DFT results

LaNi3ZnAl in P2/m, No. 10 by MACE-MPA-0 (machine-learned potential) -> GH 46.76 GPa, Hill-averaged Young's modulus 121.7 GPa, Poisson's ratio from the Hill-averaged bulk and shear moduli 0.302, longitudinal wave velocity of the polycrystalline aggregate 4.802 km s⁻¹, polycrystalline shear wave velocity 2.558 km s⁻¹, θD from the mean sound velocity 339.2 K
Ag2LiSb in P6_3/mmc, No. 194 by PET-OMat-S (machine-learned potential) -> GH 16.31 GPa, Hill-averaged Young's modulus 44.16 GPa, C11 75.51 GPa, C12 33.84 GPa, C13 26.39 GPa, C33 139.2 GPa
Hf4VRu in P4/mmm by SevenNet-0 (machine-learned potential) (remark: not the ground state) -> GH 19.03 GPa, Hill-averaged Young's modulus 53.97 GPa, C11 156.3 GPa, C12 120.7 GPa, C13 96.51 GPa, C33 103.3 GPa
LaAuAs in P63/mmc by SevenNet-l3i5 (machine-learned potential) (remark: doubtful: it relaxed to a cell whose proportions differ from the given one's by over 8%) -> GH 26.03 GPa, Hill-averaged Young's modulus 69.51 GPa, C11 135.7 GPa, C12 76.54 GPa, C13 45.25 GPa, C33 74.78 GPa
Hf2CN4 in P-3m1, No. 164 by PET-MAD-S 1.6 (machine-learned potential) -> GH 39.57 GPa, Hill-averaged Young's modulus 110.5 GPa, C11 233.7 GPa, C12 162.6 GPa, C13 110.4 GPa, C33 362.3 GPa
Cd2Hg4Se5S in Cm, No. 8 by Stillinger-Weber (force field) -> GH 23.51 GPa, Hill-averaged Young's modulus 61.61 GPa, maximum phonon frequency at Γ (simulation cell) 340.6 cm⁻¹, energy relative to the composition-weighted average of CdHg2S3 and CdHg2Se3 in their Cmc21 forms 2.473 meV atom⁻¹, Poisson's ratio from the Hill-averaged bulk and shear moduli 0.310, longitudinal wave velocity of the polycrystalline aggregate 3.415 km s⁻¹
CuGaGe in F-43m, No. 216 by PET-OMat-S (machine-learned potential) -> GH 19.94 GPa, Hill-averaged Young's modulus 55.13 GPa, C11 104.0 GPa, C12 65.11 GPa, C44 20.30 GPa, Poisson's ratio from the Hill-averaged bulk and shear moduli 0.382
CsAuZnTe2 in Cmme, No. 67 by SevenNet-0 (machine-learned potential) -> GH 5.49 GPa, Hill-averaged Young's modulus 14.65 GPa, Poisson's ratio from the Hill-averaged bulk and shear moduli 0.334, longitudinal wave velocity of the polycrystalline aggregate 1.949 km s⁻¹, polycrystalline shear wave velocity 0.972 km s⁻¹, θD from the mean sound velocity 97.29 K
CsLaS2 in P6_3/mmc, No. 194 by SevenNet-l3i5 (machine-learned potential) -> GH 17.79 GPa, Hill-averaged Young's modulus 45.36 GPa, C11 62.28 GPa, C12 22.08 GPa, C13 18.97 GPa, C33 57.97 GPa
Ga4NAs2Sb in I-42m by DFT-PBEsol -> GH 46.11 GPa, Hill-averaged Young's modulus 116.3 GPa, C11 124.8 GPa, C12 58.49 GPa, C13 61.47 GPa
Sc2PSe in P4/mmm, No. 123 by MACE-MPA-0 (machine-learned potential) -> GH 63.24 GPa, Hill-averaged Young's modulus 154.1 GPa, C11 170.7 GPa, C12 78.88 GPa, C13 23.91 GPa, C33 226.0 GPa
Co3PtN in Pm-3m, No. 221 by MACE-MPA-0 (machine-learned potential) -> GH 106.6 GPa, Hill-averaged Young's modulus 278.9 GPa, C11 382.0 GPa, C12 172.8 GPa, C44 108.0 GPa, Poisson's ratio from the Hill-averaged bulk and shear moduli 0.308
Ga8PAs6Sb in R3m by PET-OMat-S (machine-learned potential) -> GH 36.85 GPa, Hill-averaged Young's modulus 91.19 GPa, C11 111.9 GPa, C12 33.07 GPa, C13 27.32 GPa, C33 121.8 GPa
SrPd4Ag in F-43m, No. 216 by PET-OMAD-S (machine-learned potential) -> GH 41.29 GPa, Hill-averaged Young's modulus 110.6 GPa, C11 161.2 GPa, C12 91.38 GPa, C44 46.17 GPa, Poisson's ratio from the Hill-averaged bulk and shear moduli 0.339
In4NAs2Bi in R3m, No. 160 by PET-OMAD-S (machine-learned potential) -> GH 14.26 GPa, Hill-averaged Young's modulus 39.27 GPa, C11 69.47 GPa, C12 45.75 GPa, C13 37.57 GPa, C33 102.2 GPa
ordered Al0.5In0.5N in Pmc2_1, No. 26 by DFT-r2SCAN -> GH 86.05 GPa, Hill-averaged Young's modulus 221.4 GPa, Poisson's ratio from the Hill-averaged bulk and shear moduli 0.286, Vickers hardness predicted by an empirical model 12.99 GPa, longitudinal wave velocity of the polycrystalline aggregate 7.219 km s⁻¹
MgCd2HgTe4 in P3m1 by PET-MAD-S 1.6+D3(BJ) (machine-learned potential) -> GH 13.09 GPa, Hill-averaged Young's modulus 35.39 GPa, C11 58.48 GPa, C12 33.18 GPa, C13 26.53 GPa, C33 68.08 GPa
CoFe7 in Fm-3m by PET-OMat-S (machine-learned potential) -> GH 77.58 GPa, Hill-averaged Young's modulus 161.8 GPa, C11 89.24 GPa, C12 43.90 GPa, C44 165.2 GPa, Poisson's ratio from the Hill-averaged bulk and shear moduli 0.043
RbKPdCl4 in Pmmm, No. 47 by PET-MAD-S 1.6 (machine-learned potential) -> GH 10.96 GPa, Hill-averaged Young's modulus 26.74 GPa, maximum phonon frequency at Γ (simulation cell) 312.4 cm⁻¹, Poisson's ratio from the Hill-averaged bulk and shear moduli 0.220, longitudinal wave velocity of the polycrystalline aggregate 3.263 km s⁻¹, polycrystalline shear wave velocity 1.955 km s⁻¹
RuPdSi2 in Fm-3m, No. 225 by MACE-MPA-0 (machine-learned potential) -> GH 18.59 GPa, Hill-averaged Young's modulus 54.24 GPa, C11 231.8 GPa, C12 216.5 GPa, C44 33.09 GPa, Poisson's ratio from the Hill-averaged bulk and shear moduli 0.459
Na5LiTePo2 in Imm2 by PET-MAD-S 1.6 (machine-learned potential) -> GH 10.32 GPa, Hill-averaged Young's modulus 26.09 GPa, maximum phonon frequency at Γ (simulation cell) 237.2 cm⁻¹, energy relative to the composition-weighted average of Na6TePo2 and Li6TePo2 in their Immm forms 14.76 meV atom⁻¹, Poisson's ratio from the Hill-averaged bulk and shear moduli 0.264, longitudinal wave velocity of the polycrystalline aggregate 2.891 km s⁻¹
MgAs2O6 in P-31m, No. 162 by DFT (LDA) -> GH 91.21 GPa, Hill-averaged Young's modulus 228.8 GPa, C11 379.6 GPa, C12 146.8 GPa, C13 62.68 GPa
Rb4Au2HCl in P2/m, No. 10 by PET-OMat-S (machine-learned potential) -> GH 5.72 GPa, Hill-averaged Young's modulus 14.46 GPa, maximum phonon frequency at Γ (simulation cell) 417.4 cm⁻¹, Poisson's ratio from the Hill-averaged bulk and shear moduli 0.265, longitudinal wave velocity of the polycrystalline aggregate 2.086 km s⁻¹, polycrystalline shear wave velocity 1.180 km s⁻¹
In2HfZn3 in P4/mmm, No. 123 by PET-OMAD-S (machine-learned potential) -> GH 11.25 GPa, Hill-averaged Young's modulus 32.12 GPa, C11 84.50 GPa, C12 81.75 GPa, C13 62.48 GPa, C33 85.85 GPa